First-principles data

clean (111) surface of copper, one impact of a neutral 25 eV O atom, incident along the normal, aimed at a point 0.1 Å from the highest Cu atom, on a line that passes 0.10 Å from Cu at the top and 1.36 Å from Cu 2.1 Å below the top, slab at 0 K, at the moment of the greatest force on the projectile; r2SCAN molecular dynamics (remark: one trajectory, not a mean); net force on the projectile 129.1 eV/Å; distance between the projectile and the nearest Cu atom 1.05 Å; signed depth of the projectile from the uppermost host atom (positive downward) -1.01 Å; instantaneous projectile kinetic energy 0.77 eV
bare W(100), one impact of a neutral 8 eV He atom, incident along the normal, on a line that passes 0.35 Å from W 1.5 Å below the top and 1.87 Å from W 3.1 Å below the top, slab at 0 K, at the moment of the greatest force on the projectile; r2SCAN molecular dynamics (remark: one trajectory, not a mean); net force on the projectile 18.5 eV/Å; distance between the projectile and the nearest W atom 1.35 Å; signed depth of the projectile from the uppermost host atom (positive downward) 0.28 Å; instantaneous projectile kinetic energy 0.78 eV
bare Pt(111), one impact of a neutral 6.8 eV Xe atom, incident at 45° from the normal, on a line that passes 0.92 Å from Pt at the top and 1.05 Å from Pt at the top, slab at 0 K, at the moment of the greatest force on the projectile; r2SCAN molecular dynamics (remark: one trajectory, not a mean); net force on the projectile 14.1 eV/Å; distance between the projectile and the nearest Pt atom 2.12 Å; signed depth of the projectile from the uppermost host atom (positive downward) -1.95 Å; instantaneous projectile kinetic energy 2.40 eV
pristine monoclinic HfO2(-111), one impact of a neutral 5 eV H atom, incident along the normal, aimed at a point 0.1 Å from the highest Hf atom, on a line that passes 1.69 Å from O at the top and 0.10 Å from Hf 0.9 Å below the top, slab at 0 K, at the moment of the greatest force on the projectile; r2SCAN molecular dynamics (remark: one trajectory, not a mean); net force on the projectile 20.5 eV/Å; distance between the projectile and the nearest Hf atom 1.25 Å; signed depth of the projectile from the uppermost host atom (positive downward) -0.34 Å; instantaneous projectile kinetic energy 0.06 eV
Si(100)-2×1 fully covered by F-Si-Si-F dimers, one impact of a neutral 35 eV Ar atom, incident along the normal, on a line that passes 1.31 Å from Si 2.5 Å below the top and 0.63 Å from Si 3.9 Å below the top, slab at 0 K, at the moment of the greatest force on the projectile; r2SCAN molecular dynamics (remark: one trajectory, not a mean); net force on the projectile 25.4 eV/Å; distance between the projectile and the nearest Si atom 1.61 Å; signed depth of the projectile from the uppermost host atom (positive downward) 2.59 Å; instantaneous projectile kinetic energy 6.92 eV
graphite(0001) surface, one impact of a neutral 5 eV Ar atom, incident at 45° from the normal, on a line that passes 1.47 Å from C at the top and 0.92 Å from C at the top, slab at 0 K, at the moment of the greatest force on the projectile; r2SCAN molecular dynamics (remark: one trajectory, not a mean); net force on the projectile 5.6 eV/Å; distance between the projectile and the nearest C atom 2.35 Å; signed depth of the projectile from the uppermost host atom (positive downward) -2.05 Å